First-principles data

HgZnSe2 (Pna21), Se on Zn's site by HSE06 -> transition level above valence band (+2/+1) 0.29 eV, transition level below conduction band (+2/+1) 0.78 eV, transition level above valence band (+1/0) 0.37 eV, transition level below conduction band (+1/0) 0.70 eV
Mg2HgTe3 (Cc), Te vacancy, site 4a at 0.37 0.09 0.12 by HSE06 (remark: further charges may be stable) -> transition level above valence band (+2/0) 1.05 eV, transition level below conduction band (+2/0) 1.02 eV